Calculated properties

When beta-TeI is calculated with HISS, the calculated smallest valence-to-conduction band gap at the same k-point is 1.871 eV and the hole effective mass mh* harmonically averaged over directions is 1.056 m₀. As measured, TeI (α, P-1) has a band gap of 1.3 eV (single crystal, electrical conductivity vs temperature).
We ran PBE0 on Ge8SSe6Te in P1 (remark: doubtful) and found that its calculated widest gap in the density of states around EF is 0.926 eV and its calculated E_gap (HOMO-LUMO) is 0.926 eV.